| Formula | Space group | System | experiment | Theory | Remark | Result |
|---|---|---|---|---|---|---|
| VO2 | I41/amd | - | V2O4 (P21/c): formation enthalpy = -344 kcal/mol (298 K) | r²SCAN+U | - | ΔH_f -2.40 eV per atom |
| BiAl2Se5 | P1, triclinic | - | - | r²SCAN+rVV10 | - | mean atomic volume 27.5 Å3/atom |
| CuFe(CO3)2 | P2_1, monoclinic | - | - | r²SCAN+U+rVV10 | - | calculated minimum direct band gap 0.71 eV |
| HfSn2 | Cmcm | - | - | r2SCAN meta-GGA | - | ΔH_f -0.21 eV per atom |
| Mg3N2 | R-3m, rhombohedral | - | Mg3N2 (Ia-3): cohesive energy = 442.96 kcal/mol (enthalpy of atomisation at 298.15 K); Mg3N2 (body-centred cubic, Ia-3): density = 2.71 g/cm³ | r2SCAN meta-GGA | - | ρ_calc 2.32 g cm⁻³; atomization energy per atom 3.59 eV per atom |
| TcNi2B2 | C2/m, monoclinic | (31-2) facet, non-spin-polarized | - | r2SCAN meta-GGA | - | WF 5.12 eV |
| Zn3PtO5 | Pmn2_1, orthorhombic | - | - | r2SCAN meta-GGA | - | ΔH_f -1.31 eV per atom |
| Cu13Ta4Ni2WS20 | P-42m, tetragonal | - | - | r²SCAN+rVV10 | - | ρ_calc 5.22 g cm⁻³; energy relative to the most stable decomposition products 24 meV atom⁻¹; atomization energy per atom 4.82 eV per atom; density of states at the Fermi level 0.09 per eV per atom |
| TiFeSi | Pnma, orthorhombic | - | TiFeSi (ordered Fe2P-type superstructure, orthorhombic, Ima2): density = 5.51 g/cm³ (X-ray density) | DFT (PBEsol) | - | ρ_calc 5.72 g cm⁻³; density of states at the Fermi level 0.33 per eV per atom |
| SrTiNb2N5 | P2_1/c, monoclinic | - | - | r2SCAN meta-GGA | - | net magnetic moment μ 0.00 Bohr magnetons per atom |
| MoGeBi | P2/c, monoclinic | - | - | r²SCAN+rVV10 | - | ρ_calc 9.61 g cm⁻³; energy relative to the most stable decomposition products 80 meV atom⁻¹; atomization energy per atom 4.24 eV per atom; density of states at the Fermi level 0.41 per eV per atom |
| ZrNbS3 | P1 | - | - | r²SCAN+rVV10 | - | net magnetic moment μ 0.00 Bohr magnetons per atom |
| LaTa2NbN6 | C2/m, monoclinic | - | - | r2SCAN meta-GGA | - | ρ_calc 8.54 g cm⁻³; energy relative to the most stable decomposition products 25 meV atom⁻¹; atomization energy per atom 6.82 eV per atom |
| RbBC8 | P-62m | - | - | r²SCAN+rVV10 | - | net magnetic moment μ 0.00 Bohr magnetons per atom |
| NiTh5N4 | R3m, rhombohedral | - | - | r2SCAN meta-GGA | - | ρ_calc 11.47 g cm⁻³; energy relative to the most stable decomposition products 124 meV atom⁻¹; atomization energy per atom 6.69 eV per atom; density of states at the Fermi level 0.56 per eV per atom |
| CsInTe2 | I4/mcm, tetragonal | - | - | r²SCAN+rVV10 | - | ΔH_f -0.92 eV per atom |
| TbTm4OsTe4 | C2/m, monoclinic | - | - | r²SCAN+rVV10 | 4f moments left out | net magnetic moment μ 0.00 Bohr magnetons per atom |
| NiSb3O6 | P-1, triclinic | - | - | r²SCAN+U+rVV10 | - | mean atomic volume 14.4 Å3/atom |
| BiHfCl7 | Pmc2_1, orthorhombic | (211) facet | - | r²SCAN+rVV10 | - | γ_surf 0.18 J m-2 |
| Na2AgSiO4 | P4/nmm, tetragonal | - | - | HSE06 hybrid DFT | - | net magnetic moment μ 0.00 Bohr magnetons per atom |
| TaNb2O5 | R-3, rhombohedral | - | - | r2SCAN meta-GGA | - | ρ_calc 7.18 g cm⁻³; energy relative to the most stable decomposition products 58 meV atom⁻¹; atomization energy per atom 7.05 eV per atom |
| orthorhombic LiO2 | - | - | - | HSE06 hybrid DFT | - | net magnetic moment μ 0.00 Bohr magnetons per atom |
| GeSiO4 | I-4, tetragonal | - | - | derived from AFQMC on cohesion (with the RPA's size correction) | - | correlation part of the cohesive energy 1.93 eV per atom |
| ZnMnCrTe3 | Imm2 | - | - | r²SCAN+rVV10 | - | site magnetic moment (max.) 4.31 μB; volume magnetization μ_0M 0.26 T; magnitude of the spin polarisation of the Fermi-level density of states 100 %; FM stabilisation energy against the most favourable competing order -18 meV per magnetic atom |
| CuTi2SbO6 | R3, rhombohedral | - | - | r²SCAN+rVV10 | - | ρ_calc 5.61 g cm⁻³; energy relative to the most stable decomposition products 191 meV atom⁻¹; atomization energy per atom 5.69 eV per atom |
| YAl4N5 | Pca21 | - | - | r²SCAN+rVV10 | - | calculated minimum direct band gap 1.27 eV |
| BaLa2Ga2As4 | C2/c, monoclinic | - | - | r2SCAN meta-GGA | - | ΔH_f -1.17 eV per atom |
| HfSnO3 | R-3 | - | - | r2SCAN meta-GGA | - | mean atomic volume 18.0 Å3/atom |
| LaBi2ScO6 | P2_1, monoclinic | - | - | r²SCAN+rVV10 | - | mean atomic volume 14.8 Å3/atom |
| Ni2Se3 | R-3, rhombohedral | - | - | r²SCAN+rVV10 | - | mean atomic volume 17.2 Å3/atom |
| Pd6Cu2Au | P42/mnm | - | - | PBEsol+DMFT at 600 K with a fixed double counting, paramagnetic | - | E_g (DMFT, paramagnetic) 0.0 eV; mass renormalisation factor within DMFT 1.11; electronic specific heat coefficient γ per formula unit from dynamical mean-field theory 17.4 mJ/(mol K²); largest DMFT instantaneous local moment m_inst along the spin quantisation axis 0.66 μB; largest long-lived local moment of the paramagnet along a single axis from dynamical mean-field theory 0.08 μB |
| Ti3AlP4 | I-4m2, tetragonal | - | - | the learned potential PET-MAD, at its own relaxed structure and not DFT's | - | volume V after geometry optimisation with a machine-learned force field 15.69 Å3/atom; ML-potential energy of formation for structures optimised with the same potential -0.840 eV per atom; ML-potential decomposition energy (negative if stable, all structures relaxed with the same potential) 332 meV atom⁻¹ |